Simulation summary

We ran optPBE-vdW on Ta3Pb3C4Ge2 (space group Pmm2) (remark: doubtful: it includes the strain energy of another functional's geometry) and found that its formation energy from the elements is 0.9 eV/atom.
We ran EAM (force field) on PdPtNi6 (space group Fm-3m, #225) and found that its lowest ω_opt(Γ) (< 0 if imaginary) is 81.16 cm^-1.
When Fe6VTi5 (space group Immm, #71) is calculated with SevenNet-l3i5 (machine-learned potential), the GH is 50.77 GPa, the Young's modulus (Voigt–Reuss–Hill average) is 140.7 GPa, the Poisson's ratio from the Hill-averaged bulk and shear moduli is 0.385, the polycrystalline P-wave velocity is 6.348 km s⁻¹, the transverse sound velocity vt of the polycrystalline aggregate is 2.743 km s⁻¹ and the Debye temperature from elastic constants is 394.1 K.
We ran HSE on corundum-type Ta2Mg4O9 and found that its calculated direct gap Eg,dir is 5.969 eV.